Simulation summary

With r²SCAN, we obtain for intermetallic La₃Pt₈In (R3m) (remark: metallic, and in good metals electrons carry most of the heat) a K/G of 2.93, a longitudinal wave velocity of 3.75 km s⁻¹, a transverse speed of sound of 1.82 km s⁻¹, a vm of 2.04 km s⁻¹, a Debye temperature of 226 K and a minimum lattice thermal conductivity κ_min of 0.57 W m-1 K-1. With r²SCAN, we obtain for thallium strontium gallium fluoride (TlSrGaF₆) (P312) a conduction-band effective mass of 0.80 m₀. With r²SCAN, we obtain for TmCd3 (Cmcm) a Fermi-level DOS projected onto Tm 5d orbitals (per eV per Tm atom) of 0.92 and a Fermi-level DOS projected onto Cd 4d orbitals (per eV per Cd atom) of 0.009. With r2SCAN+rVV10 shifted to the HSE06 gap, we obtain for Tl2ZnGeSe4 (I-42m) a n∞ of 2.98, an electronic part of the relative permittivity (εel) of 8.86, a refractive index at 589 nm of 3.57, a long-wavelength refractive-index anisotropy of 0.158, a birefringence at 589 nm of 0.017 and a direct absorption edge (α = 1 μm⁻¹) of 2.02 eV. With r2SCAN+U, we obtain for bismuth manganese oxide (BiMn₃O₈) (P4₃32) a Mn NQCC (absolute value) of 13.9 MHz and a max. NQR freq. (Mn) of 4.13 MHz. With r²SCAN, we obtain for VNi6Ga (P4/mmm) a Vzz at the V nucleus of 1.05 ×10²¹ V/m², a V-site field-gradient asymmetry parameter of 0.00, a V NQCC (absolute value) of 1.32 MHz, a max. NQR freq. (V) of 0.284 MHz, a Vzz at the Ga nucleus of 0.48 ×10²¹ V/m² and a Ga-site field-gradient asymmetry parameter of 0.00. Calculations on strontium calcium germanide (SrCa₂Ge₄) (Immm) with r²SCAN yield an average imaginary part of the interband relative permittivity (800–2500 nm) of 15. Calculations on intermetallic Ca₃Pd₂Au₄ (C2/m) with r²SCAN yield a Vzz at the Pd nucleus of 6.38 ×10²¹ V/m², a Pd-site field-gradient asymmetry parameter of 0.68, a Pd NQCC (absolute value) of 102 MHz and a max. NQR freq. (Pd) of 28.4 MHz. Calculations on intermetallic Y₂FeRhAl₄ (Amm2) with r²SCAN yield a Drude plasma energy ħΩ_p of 2.77 eV, an rms band velocity at the Fermi level of 2.90 ×10⁵ m/s, a ρλ of 19.8 ×10⁻¹⁶ Ω m², a minimum plasma energy ħω_p of 1.99 eV, a maximum plasma frequency of 3.40 eV and a ρ × λ (best axis) of 13.2 ×10⁻¹⁶ Ω m². Calculations on perovskite KNiF3 (Pm-3m) with r2SCAN+U yield an electron occupation of the 3p subshell per potassium atom of 6.0, a K 3p-band center vs. VBM (occupied states) of -10.35 eV, an electron occupation of the 3d subshell per nickel atom of 8.1, a Ni 3d-band center vs. VBM (occupied states) of -1.42 eV, an electron occupation of the 2p subshell per fluorine atom of 5.8 and a F 2p-band center vs. VBM (occupied states) of -2.49 eV. With r²SCAN, we obtain for the 193Ir Mössbauer spectrum of LaIrAuGa2 (P4/nmm) an isomer shift (IS) at the Ir site relative to Ir metal of 0.92 mm/s. Calculations on Na₅SiP₃ (P2₁/c) with r²SCAN yield a stiffness coefficient c44 of 20.8 GPa, a stiffness coefficient c55 of 19.8 GPa, a stiffness coefficient c66 of 25.0 GPa, a stiffness coefficient c15 of 2.5 GPa, a stiffness coefficient c25 of -1.2 GPa and a stiffness coefficient c35 of -10.1 GPa.